formula  symmetry  case  theory  remark  result
the gas-phase reaction TaCl4(NHEt) → TaHCl4 + HN=CHMe  -  -  transition-state theory on CCSD(T)//PBE0-D3(BJ)  not checked against measurements; the saddle lies below the separated products  log10 of the high-pressure rate constant in s⁻¹ (200 °C) -5.0; log10 of the high-pressure rate constant in s⁻¹ (300 °C) -1.8; log10 of the high-pressure rate constant in s⁻¹ (400 °C) 0.4
anatase TiO2 co-doped with 1 Pb on Ti and 2 F on O sites per 8 formula units  -  lowest arrangement found, stress-free, space group P-42m, the ideal anatase cell's axes a ≤ b  GGA-PBEsol  the same calculation in PBEsol on the r2SCAN+rVV10 structure missed its lab check  optical permittivity along a 5.87; optical permittivity along b 5.87; optical permittivity along c 5.83
amorphous InGaZnO4  -  Ga atom (bonded to 4 O; 2.89 Å from the defect) at an O vacancy (charge +2; the missing O was bonded to 2 In, 1 Ga and 1 Zn; nearest metals In at 2.3 Å, In at 2.3 Å, Zn at 2.5 Å, Ga at 2.9 Å and Ga at 3.2 Å)  r²SCAN  not checked against measurements; a learned potential made the glass; without the cell's charged background, about 0.2 eV higher per unit of positive charge; with the core hole its sign may differ  initial-state Ga 1s binding-energy shift (relative to its element's mean in the defect-free film) 0.35 eV; initial-state Ga 1s binding-energy shift (relative to the same atom without the defect) 0.45 eV
rearranged, initially bare m-HfO2(001) slab with O replaced at an areal density of 0.9 nm⁻² by 2 Br per O  -  1.05 nm² cell  r2SCAN+rVV10  from a provisional projection  mean ICOHP of the intact back bonds to O before the modification (surface Hf bonded to 1 Br of the added atoms) -5.12 eV; mean ICOHP of the intact back bonds to O after the modification (surface Hf bonded to 1 Br of the added atoms) -5.29 eV
OsAl  Pm-3m  Os on Al's site paired with one Al vacancy  RPBE + transition-state theory with r2SCAN vibrations  the same calculation in r2SCAN missed its lab check on diffusion in compounds; its lowest form is Os vacancy plus 2 × Os on Al's site; a lower path may exist; uses lower magnetic states in which it wasn't relaxed  log10 of the defect's own diffusion coefficient in cm²/s at 300 °C -28.4
glassy Ga2O3  -  O atom (bonded to 3 Ga; 2.61 Å from the defect) at an O vacancy (charge 0; the missing O was bonded to 3 Ga; nearest metals Ga at 1.6 Å, Ga at 1.6 Å, Ga at 1.9 Å, Ga at 3.4 Å and Ga at 3.5 Å)  HSE06 on r2SCAN geometries  such values missed their lab check; a learned potential made the glass  quadrupole coupling C_Q of ¹⁷O 4.76 MHz
Si (silicon)  -  cadmium on a lattice site, charge 0, spin 1, about C3v symmetry, nucleus: Si with 4 Si at 2.36 Å, 5.84 Å from the atom with the most spin, mean of 6 alike  PBEsol on HSE06 geometries  the ground state is unsure; the isotropic part lacks core polarization  isotropic ²⁹Si hyperfine coupling a -3.09 MHz; axial ²⁹Si hyperfine coupling b (A∥ = a + 2b) -1.16 MHz
CH3CCH* on Mo(321)  -  -  detailed balance with unit sticking on rev-vdW-DF2  this method missed its lab check on binding energies  log10 of the desorption rate constant in s⁻¹ (200 °C) -21.9; log10 of the desorption rate constant in s⁻¹ (300 °C) -15.0; log10 of the desorption rate constant in s⁻¹ (400 °C) -10.2
gas-phase dissociative electron attachment e⁻ + GaMe(OSiH3) → GaMe + SiH3O⁻  -  -  B2GP-PLYP-D3(BJ)//ωB97X-D3(BJ)  not checked against measurements  thermochemical threshold energy at 0 K 0.07 eV
amorphous SiO2 with 4.1 OH per nm²  -  bis(ethylcyclopentadienyl)ruthenium adsorbed on a full inhibitor layer of butyl(dimethylamino)dimethylsilane (bound by SiMe2(nBu)(NMe2) + H* → SiC6H15* + C2H7N; 2.1 per nm²), less one molecule per cell,, 1.45 nm² cell  ωB97M-V//r2SCAN+rVV10  not checked against measurements; one patch of a glass that a learned potential made; the slab has a lower form  molecular adsorption energy (negative if bound) -1.24 eV
cubic Al3Sc (scandium trialuminide)  Pm-3m  random vacancies on the Al sublattice, 12.0 per 100 lattice sites, or 16% of the Al sites  GGA-PBEsol  -  density of states at the Fermi level 0.46 states/(eV atom)
hydroxylated rutile SnO2(110), with 4.7 terminal OH and 4.7 bridging OH per nm²  -  band of the O-H stretch of weakly hydrogen-bonded OH bonded to Sn (6 modes per cell), 1.3 nm² cell  r2SCAN+rVV10  such values missed their lab check in r2SCAN+rVV10  harmonic wavenumber (intensity-weighted mean) 3699 cm-1; harmonic wavenumber with D in place of H 2693 cm-1